beta-SnSe (Cmcm), Nd on Sn's site by HSE (remark: By its imaginary polar vibration the perfect crystal would distort at 0 K, and these numbers are for the undistorted form; 4f levels left out) => charge-state transition level (+1/0) referenced to the VBM 0.48 eV, charge-state transition level (+1/0) under the CBM 0.00 eV
LaAs2 (P21/c), Si on As's site, site 4e at 0.28 0.62 0.45 by r²SCAN+rVV10 with HSE06 band edges => charge-state transition level (0/−1) referenced to the VBM 0.18 eV, charge-state transition level (0/−1) under the CBM 0.22 eV
CsErCdTe3 (Cmcm), Ba on Cs's site by r²SCAN+rVV10 with HSE06 band edges (remark: 4f levels left out) => charge-state transition level (+1/−1) referenced to the VBM 1.90 eV, charge-state transition level (+1/−1) under the CBM 0.29 eV
CaZnC2O6 (R-3, #148), Zn self-interstitial by HSE (remark: further charges may be stable) => charge-state transition level (+2/+1) referenced to the VBM 3.29 eV, charge-state transition level (+2/+1) under the CBM 2.89 eV, charge-state transition level (+1/0) referenced to the VBM 4.25 eV, charge-state transition level (+1/0) under the CBM 1.93 eV
alpha-Al2O3, complex of a Zr-for-Al substitution and a Cl-for-O substitution by r²SCAN => charge-state transition level (+2/+1) referenced to the VBM 4.73 eV, charge-state transition level (+1/0) referenced to the VBM 5.84 eV
Zn4B6O13 (I-43m, #217), Zn self-interstitial by HSE (remark: further charges may be stable) => charge-state transition level (+2/+1) referenced to the VBM 3.27 eV, charge-state transition level (+2/+1) under the CBM 2.21 eV, charge-state transition level (+1/0) referenced to the VBM 3.77 eV, charge-state transition level (+1/0) under the CBM 1.71 eV
GaCdPS (R3m, #160), Mg-for-Ga substitution by r²SCAN with HSE06 band edges => charge-state transition level (0/−1) referenced to the VBM 0.06 eV, charge-state transition level (0/−1) under the CBM 2.07 eV
Pd2La2O5 (P42/m, #84), Cl-for-O substitution, site 8k at 0.2 0.59 0.24 by r²SCAN with HSE06 band edges => charge-state transition level (+1/0) referenced to the VBM 2.12 eV, charge-state transition level (+1/0) under the CBM 0.75 eV, charge-state transition level (0/−1) referenced to the VBM 2.39 eV, charge-state transition level (0/−1) under the CBM 0.49 eV
AgCaP (P-62m, #189), Li-for-Ca substitution by HSE => charge-state transition level (0/−1) referenced to the VBM 0.02 eV, charge-state transition level (0/−1) under the CBM 0.13 eV
Ga2SiSe (I-42d, #122), Se vacancy by r²SCAN with HSE06 band edges (remark: further charges may be stable) => charge-state transition level (+2/0) referenced to the VBM 0.53 eV, charge-state transition level (+2/0) under the CBM 1.22 eV, charge-state transition level (0/−2) referenced to the VBM 1.17 eV, charge-state transition level (0/−2) under the CBM 0.59 eV
Zr3O3N2 (Cmcm, #63), H interstitial by r²SCAN with HSE06 band edges (remark: further charges may be stable) => charge-state transition level (+1/−1) referenced to the VBM 2.80 eV, charge-state transition level (+1/−1) under the CBM 1.28 eV
YRbO2 (R-3m, #166), O vacancy by HSE (remark: further charges may be stable) => charge-state transition level (+2/+1) referenced to the VBM 2.68 eV, charge-state transition level (+2/+1) under the CBM 2.48 eV, charge-state transition level (+1/0) referenced to the VBM 4.16 eV, charge-state transition level (+1/0) under the CBM 1.01 eV